DFT results

1. tetragonal LaNb2Al4 (No. 139), (100) slab, t_film = 3.5 Å: HSE03 calculated band gap 0.00 eV
2. FeIr7 (I4/mmm), Co substituting for Fe, 1 in 4: PBEsol+DMFT largest lasting moment of a d shell in the paramagnet 1.405 μB, largest instantaneous moment of a d shell 2.274 μB
3. La2AlSi (Pmc21), As substituting for Si, 1 in 8: HSE density of states within about 0.4 eV of the Fermi level 0.706 states/eV per atom
4. trigonal BaTa2O6 (No. 162): MVS calculated widest gap near the Fermi level 5.176 eV, calculated gap between filled and empty levels 5.176 eV; vs measured: BaTa2O6 (orthorhombic): band gap = 4.1 eV